DFT results

[DFT (r2SCAN)] CaRh3Ge2 [P6/mmm]: principal component of the electric field gradient at the germanium site = -9.58 ×10²¹ V/m², asymmetry parameter η of the Ge EFG tensor = 0.00, Ge quadrupolar coupling constant CQ (absolute value) = 45.4 MHz, highest Ge NQR frequency = 7.57 MHz
[DFT (r2SCAN)] MgHfPtGa [F-43m]: rigidity modulus = 37.0 GPa, Young's modulus E = 102 GPa, Poisson ratio (ν) = 0.37, theoretical density = 11.2 g/cm^3, modulus of hydrostatic compression = 132 GPa, universal anisotropy factor AU = 2.8
[r²SCAN shifted to the HSE06 gap] K2CN2 [C2/m]: refractive index along the b axis at 589 nm = 1.55, refractive index for 589 nm light polarised at an angle of 26° to the a-axis = 1.57, refractive index at 589 nm at 44° to the c axis = 2.02
[hybrid DFT (HSE06)] Rb2PmPuO6 [Fm-3m] (remark: 4f levels left out): calculated Eg^dir = 3.23 eV
[DFT (r2SCAN)] SrAgAlF6 [P-31c]: mean net atomic charge of Ag from Bader analysis = 0.78 e, mean net atomic charge of Sr from Bader analysis = 1.76 e, mean net atomic charge of Al from Bader analysis = 2.64 e, mean net atomic charge of F from Bader analysis = -0.86 e
[DFT (r2SCAN)] Ti2PdPtCu2Al2 [P-4m2]: enthalpy of formation = -0.67 eV per atom
[DFT (r2SCAN)] SrAu3Al3 [P21/m]: DOS(EF) = 0.36 per eV per atom
[r²SCAN with spin–orbit coupling] Zr2AtBr5 [Amm2]: VB spin splitting = 5 meV, spin-splitting coefficient αVB = 0.50 eV Å, magnitude of the conduction-band spin splitting = 1 meV